First-principles data

1. NbOsSb (#216): r2SCAN meta-GGA mass density 11.28 g cm⁻³, signed distance to the hull of all other phases (positive above) -138 meV per atom, cohesion energy 6.05 eV atom⁻¹
2. LuScH2Cl2 (R3m): r2SCAN+rVV10 (remark: only rough, in a semimetal) intermediate-to-maximum principal plasma frequency ratio 1
3. Nb6RhAu (#200): r2SCAN meta-GGA mass density 10.23 g cm⁻³, signed distance to the hull of all other phases (positive above) -1 meV per atom, cohesion energy 6.15 eV atom⁻¹, total DOS at the Fermi energy 0.87 per eV per atom
4. zirconium vanadate (#14): r2SCAN meta-GGA magnetic moment per atom 0.00 μB per atom
5. V5Mo7P4 (C2): r2SCAN meta-GGA current spin polarization P (majority minus minority) 0.0 %, minimum directional plasma frequency 1.79 eV, maximum plasma frequency over all directions 1.95 eV, resistivity × mean free path (ρλ) 35.2 10⁻¹⁶ Ω m², resistivity times electron mean free path along the axis where the product is smallest 32.8 10⁻¹⁶ Ω m², ρ_0λ along the worst transport axis 37.4 10⁻¹⁶ Ω m²
6. KCuBeCl4 (I-4): r2SCAN meta-GGA average volume per atom 24.2 A^3/atom
7. indium(I) bromide (#63): optB86b-vdW mass density 5.10 g cm⁻³, signed distance to the hull of all other phases (positive above) -41 meV per atom [observed: density = 4.96 g/cm³ (orthorhombic)]
8. BiAlS3 (#40): r2SCAN+rVV10, averaged at 300 K avg. m_h* 1.27 m0
9. chromium mononitride (#194): HSE06 hybrid DFT theoretical bandgap energy 2.46 eV
10. TaVN2 (#174): r2SCAN meta-GGA formation energy per atom -1.28 eV atom⁻¹
11. NaAlS2 (I4/mcm): DFT (PBEsol) magnetic moment per atom 0.00 μB per atom
12. Cs2TeI2Cl4 (#12): r2SCAN meta-GGA ion-clamped dielectric constant 3.89
13. orthorhombic perovskite yttrium scandate: r2SCAN meta-GGA rigidity modulus 89 GPa, modulus of elasticity 230 GPa
14. Tl3(SeO3)(OH) (R3m): r2SCAN meta-GGA formation energy per atom -0.88 eV atom⁻¹
15. MgCuAl (#62): r2SCAN+rVV10 bandwidth of hyperbolic dispersion 0.00 eV, C* (CIE L*C*h) 2, L* colour parameter 87, CIE a* -2, b* value 0.00, minimum plasma energy over polarizations 5.42 eV
16. arsenic dioxide (#62): HSE06 hybrid DFT ε(0) 8.5
17. Sr2MnZnSb2F2 (#115): r2SCAN meta-GGA largest atomic magnetic moment 4.09 Bohr magnetons, magnetisation μ_0M 0.00 T, energy change from FM to the most stable non-FM ordering -197 meV per magnetic atom
18. CaHF (F-43m): r2SCAN, of the electrons alone, at long wavelengths refractive index 1.646, birefringence magnitude 0.000
19. NbSb (#194), element: Sb: PBEsol, harmonic lowest zone-centre optic phonon wavenumber calculated with PBEsol (negative when imaginary) 138 1/cm, highest zone-centre vibrational frequency in PBEsol neglecting LO–TO splitting 242 1/cm, lowest cell-doubling zone-boundary phonon frequency from PBEsol (imaginary frequencies given as negative) 79 1/cm, PBEsol frequency of the most unstable phonon mode (negative, or 0 if no mode is unstable) 0 1/cm, maximum lattice vibrational frequency at the PBEsol level 249 1/cm, ⟨ω_ph⟩ from PBEsol 164 1/cm
20. Ca3AsH3 (Pm-3m): r2SCAN with independent particles and r2SCAN's gap high-frequency dielectric constant ε_∞ in the independent-particle approximation 4.33, Abbe value 7.3, polarization anisotropy of the absorption onset 0.00 eV
21. SrPbHf2O6 (#44): HSE06 hybrid DFT magnetic moment per atom 0.00 μB per atom
22. Cs2LiAlCl6 (#225): time-dependent LDA TDDFT principal electron energy-loss peak position 22.2 eV
23. calcium tungsten oxide (#141): r2SCAN+rVV10 highest Γ-point phonon frequency without LO–TO splitting 984 1/cm, dominant Raman peak position (120–400 cm⁻¹ window) 330 1/cm, absolute Raman efficiency of the dominant line in the 120–400 cm⁻¹ window 103.1 10⁻⁹ per cm and steradian, Raman efficiency summed over all non-longitudinal modes between 120 and 400 cm⁻¹ 189.8 10⁻⁹ per cm and steradian, integrated intensity of the strongest Raman peak between 120 and 400 cm⁻¹ relative to the whole spectrum 23 % [observed: CaWO4 (scheelite, I41/a): highest zone-centre phonon = 912 cm⁻¹ (single crystal, Raman, Ag mode)]
24. Cs2AgIrI6 (#225), element: Cs: a learned potential, harmonic, on a structure that the potential relaxed and DFT didn't minimum optical mode frequency at Γ from a machine-learning force field (MLFF, imaginary modes negative) -17 1/cm, highest Γ-point phonon frequency without LO-TO splitting (machine-learning potential) 175 1/cm, minimum phonon frequency over cell-doubling q-points with a machine-learned interatomic potential (negative values denote imaginary frequencies) -15 1/cm, largest imaginary phonon frequency from a machine-learning potential (given as negative, 0 if none) -17 1/cm, maximum phonon frequency (machine-learning potential) 183 1/cm